First-principles data

Task: estimate the PBE result for the tetragonal NbHfC$_{2}$ (110) surface (No. 123) (t$_{film}$ = 6.9 Å).
Answer: mean distance to the nearest neighbour 2.221 Å, distance between the film's outermost nuclei 4.610 Å and shortest distance between two atoms 2.105 Å

Q: What does LDA give for VFeCoAl (F-43m)?
A: The density of states within about 0.2 eV of the Fermi level is 0.953 states/eV per atom, the mean Fermi velocity is 1.633 10⁵ m/s, the spin polarisation near the Fermi level is 53.38 % and the largest spin moment on one atom is 0.496 μB.